## molybdenum sesquioxide (R-3c, No. 167), temperature: 300
Boltzmann equation in the hybrid HSE06 results
average phonon linewidth-to-frequency ratio at 300 K from the Boltzmann transport equation with HSE06: 0.39 %
ratio of coherences' conductivity κC to total lattice thermal conductivity at 300 K (Boltzmann equation, HSE06): 0.48 %

## mcbirneyite (copper(II) orthovanadate), temperature: 300
Boltzmann equation in the hybrid HSE06 results
average phonon linewidth-to-frequency ratio at 300 K from the Boltzmann transport equation with HSE06: 1.79 %
ratio of coherences' conductivity κC to total lattice thermal conductivity at 300 K (Boltzmann equation, HSE06): 4.88 %

## bismuth nickel manganese oxide (C2/c, No. 15), temperature: 300
Boltzmann equation in the hybrid HSE06 results
average phonon linewidth-to-frequency ratio at 300 K from the Boltzmann transport equation with HSE06: 3.47 %
ratio of coherences' conductivity κC to total lattice thermal conductivity at 300 K (Boltzmann equation, HSE06): 20.47 %

## MgVO3 (Cmcm), temperature: 300
Boltzmann equation in the hybrid HSE06 results
average phonon linewidth-to-frequency ratio at 300 K from the Boltzmann transport equation with HSE06: 1.51 %
ratio of coherences' conductivity κC to total lattice thermal conductivity at 300 K (Boltzmann equation, HSE06): 2.14 %

## Cd2AsI (I-42d, No. 122), temperature: 300
Boltzmann equation in the hybrid HSE06 results
average phonon linewidth-to-frequency ratio at 300 K from the Boltzmann transport equation with HSE06: 10.80 %

## MgNi2F6 (P-31m, No. 162), temperature: 300
Boltzmann equation in the hybrid HSE06 results
average phonon linewidth-to-frequency ratio at 300 K from the Boltzmann transport equation with HSE06: 1.37 %
ratio of coherences' conductivity κC to total lattice thermal conductivity at 300 K (Boltzmann equation, HSE06): 4.25 %

## Na2Sr3I8 (C2/m, No. 12)
Boltzmann equation in the hybrid HSE06 results
average phonon linewidth-to-frequency ratio at 300 K from the Boltzmann transport equation with HSE06: 11.49 %

## lanthanum copper oxysulfide (P4/nmm, No. 129)
Boltzmann equation in the hybrid HSE06 results
average phonon linewidth-to-frequency ratio at 300 K from the Boltzmann transport equation with HSE06: 8.19 %

## BaSr2(PO4)2 (R3m, No. 160), temperature: 300
Boltzmann equation in the hybrid HSE06 results
average phonon linewidth-to-frequency ratio at 300 K from the Boltzmann transport equation with HSE06: 15.91 %

## AgHg2InSe4 (I-42m, No. 121), temperature: 300
Boltzmann equation in the hybrid HSE06 results
average phonon linewidth-to-frequency ratio at 300 K from the Boltzmann transport equation with HSE06: 4.83 %
ratio of coherences' conductivity κC to total lattice thermal conductivity at 300 K (Boltzmann equation, HSE06): 10.91 %

## Rb3PdO2 (Pnnm, No. 58), temperature: 300
Boltzmann equation in the hybrid HSE06 results
average phonon linewidth-to-frequency ratio at 300 K from the Boltzmann transport equation with HSE06: 13.87 %

## CaGd4ON4 (I4/m, No. 87), temperature: 300
Boltzmann equation in the hybrid HSE06 results
average phonon linewidth-to-frequency ratio at 300 K from the Boltzmann transport equation with HSE06: 2.28 %